Simulation summary

## In2GaAlSb4 in Cm
r2SCAN results
lattice parameter a: 14.87 angstrom
b-axis lattice constant: 4.490 angstrom
lattice parameter c: 7.787 angstrom
density ρ: 5.273 g cm⁻³
mean nearest-neighbor separation: 2.706 angstrom
angle β between the conventional lattice vectors a and c: 99.93 deg

## InGaSSe in R3m, 2D form, 2 layers
PBE0@PBE results
computed minimum direct energy gap: 2.614 eV

## ordered AlP0.25As0.75 (010) in Cm, 7.9 Å film
PBE0@PBE results
computed electronic band gap: 3.1 eV

## 1T-SnSSe, 2D form, 1 layer
PBE+rVV10L results
remark: doubtful
VBM depth below vacuum: 6.3 eV

## Ge3Si3N8 in R3, O substituting for N (next to 2 Ge and 1 Si), 1 in 16
PBE results
lattice parameter a: 9.492 angstrom
lattice parameter c: 5.818 angstrom
⟨dNN⟩ (dopant site, 3-fold coordination): 1.930 angstrom
atomic volume change ΔΩ/Ω0: 1.580 %

## MgZnAl8Hf2N12 in Cm
HSE06 results
computed electronic band gap: 4.8 eV

## NiAgCu2Al2 in P4mm
PBE results
D(E) averaged from about 0.4 eV below to about 0.4 eV above EF: 0.314 states/eV per atom

## InGa2Al3P6 in P31m
WC results
remark: doubtful: it includes the strain energy of another functional's geometry
formation enthalpy: -0.5 eV atom⁻¹

## Cd3ZnSe2Te2 in Cmm2
PBE+D4 results
CBM effective mass: 0.06 m_e

## ordered AlP0.75As0.25 in Amm2, neutral P vacancy defect (Vac_{P}) (site 1 of 2), 32-atom cell
HSE06 results
remark: doubtful
total spin magnetic moment of the cell: 0.000 μB
largest local spin magnetic moment μ_spin: 0.000 μB

## InAlGa2O6 in R3
PBE results
remark: doubtful: it includes the strain energy of another functional's geometry
energy of mixing ΔE_mix (reference states: InAl3O6 and InGa3O6, both in space group R3): 3.699 meV atom⁻¹

## ordered Mg0.75Zn0.25O in Pmm2, F replacing O (F_{O}) (site 4 of 4), 1 in 16
PW91 results
computed max. energy gap near EF: 1.925 eV
computed energy gap between occupied and unoccupied states: 0.000 eV

## PtAu (10-10) in R-3m, 4.9 Å film
PBEsol results
work function Φ: 5.8 eV

## WMoTeSe3, 2D form
PBEsol results
mean nearest-neighbor separation: 2.552 angstrom
geometric thickness (center to center of the outermost atoms): 3.781 angstrom
lattice parameter a: 6.646 angstrom
b-axis lattice constant: 11.50 angstrom
avg. distance from Te to its 3 NNs: 2.706 angstrom
avg. distance from Se to its 3 NNs: 2.523 angstrom

## ordered In0.5Al0.5N, film, in (11-20) orientation,, about 8 Å thick (on the ordered crystal's own axes)
HSE06 results
computed electronic band gap: 2.1 eV

## K4ZnAs2 in R-3m, neutral K vacancy defect (Vac_{K}) (10-fold site), 28-atom cell
PW91 results
remark: doubtful
total spin magnetic moment of the cell: 1 μB